DFT results

| formula | symmetry | case | functional | remark | base-10 logarithm of the solid solubility of iodine at 100 °C in atoms per matrix atom | base-10 logarithm of the solid solubility of iodine at 400 °C in atoms per matrix atom | base-10 logarithm of the solid solubility of iodine at 800 °C in atoms per matrix atom |
|---|---|---|---|---|---|---|---|
| TiSi₂ | Cmcm | Iᵢ, I_Si plus the kicked-out Si atom, p_I2 = 1 bar, competing compounds not considered | PBEsol on rescaled r2SCAN geometries | not checked against measurements; the lowest interstitial has a host atom off its site, which may take a high barrier to reach; the small cell strains the interstitial, raising its energy | -117.7 | -67.5 | -44.2 |